First-principles data

PBEsol gives ordered CsSnTe<sub>2.5</sub>S<sub>0.5</sub> in P1, no. 1 (remark: doubtful) a hole effective mass m<sub>h</sub>* harmonically averaged over directions of 1.234 mₑ.

WC gives CaZn2As2 in P-3m1 (-3% biaxial strain in the (0001) plane) a hole effective mass m<sub>h</sub>* harmonically averaged over directions of 0.151 mₑ.

AM05 predicts that RbBaP in P6<sub>3</sub>/mmc, no. 194 has a hole effective mass m<sub>h</sub>* harmonically averaged over directions of 0.209 mₑ.

r²SCAN+D3(BJ) predicts that Ag2TeI6 in P-31m (remark: doubtful) has a hole effective mass m<sub>h</sub>* harmonically averaged over directions of 0.857 mₑ.

PBEsol gives BeMgSe<sub>2</sub> in P-4m2, no. 115 a hole effective mass m<sub>h</sub>* harmonically averaged over directions of 0.445 mₑ, a Hill shear modulus of 25.38 GPa, an E<sub>Hill</sub> of 66.87 GPa, an elastic constant C<sub>11</sub> of 104.5 GPa and an elastic constant C<sub>12</sub> of 24.25 GPa.

r2SCAN predicts that Y<sub>2</sub>SiMoO<sub>8</sub> in I-4, no. 82 (remark: doubtful) has a hole effective mass m<sub>h</sub>* harmonically averaged over directions of 4.119 mₑ.

TM gives La<sub>2</sub>Y<sub>2</sub>O<sub>4</sub>TeSe in Amm2, no. 38 a hole effective mass m<sub>h</sub>* harmonically averaged over directions of 0.568 mₑ and a mixing enthalpy with respect to I4mm LaYO<sub>2</sub>Te and I4mm LaYO<sub>2</sub>Se of 6.982 meV/atom.

PBEsol gives Li2SrCaSb2 in P-3m1 (remark: doubtful: the gap is so narrow that the bands may be inverted) a hole effective mass m<sub>h</sub>* harmonically averaged over directions of 0.165 mₑ.

rSCAN gives Pb<sub>2</sub>HgSe<sub>2</sub>Te in P-3m1, no. 164 (remark: doubtful: the gap is so narrow that the bands may be inverted) a hole effective mass m<sub>h</sub>* harmonically averaged over directions of 0.558 mₑ.

r²SCAN+D3(BJ)-ATM gives RbCdAsF<sub>6</sub> in P312, no. 149 (remark: doubtful) a hole effective mass m<sub>h</sub>* harmonically averaged over directions of 6.360 mₑ.

optB86b-vdW gives Po<sub>3</sub>Se<sub>2</sub>S<sub>4</sub> in P1, no. 1 a hole effective mass m<sub>h</sub>* harmonically averaged over directions of 0.277 mₑ.

PBEsol predicts that Ba2MgSe2Cl2 in I4/mmm has a hole effective mass m<sub>h</sub>* harmonically averaged over directions of 0.699 mₑ, a Hill shear modulus of 12.18 GPa, an E<sub>Hill</sub> of 32.94 GPa, an elastic constant C<sub>11</sub> of 70.69 GPa and an elastic constant C<sub>12</sub> of 15.18 GPa.